First-principles data

formula; space group; case; method; remark; result
Ca2Rh4InSb3; P-4m2; neutral Sb vacancy defect (VSb) (4-fold site), pure-element reservoirs, 30-atom supercell; vdW-DF-C09; doubtful: it includes the strain energy of another functional's geometry; formation enthalpy 2.7 eV
WPt3(10-10) surface; P63/mmc; t_film = 9.5 Å; r2SCAN; -; "mean nearest-neighbour distance 2.665 Å; film thickness (nucleus to nucleus) 7.743 Å; minimum interatomic distance 2.597 Å"
Y2Ir3Ga(10-10) surface; P63/mmc; t_film = 4.7 Å; HSE06; -; computed band gap 0.0 eV
AuBi2Sb; R-3m; -; r2SCAN+D4+SOC; -; "mean density of states in a window of roughly ±0.2 eV centred on E_F 0.465 states/eV per atom; ⟨v_F⟩ 10.08 10⁵ m/s"